Computed values

We ran PET-OMAD-S (machine-learned potential) on SiGe in P3m1 (at 3 GPa) and found that its volume per atom is 21 Å^3/atom.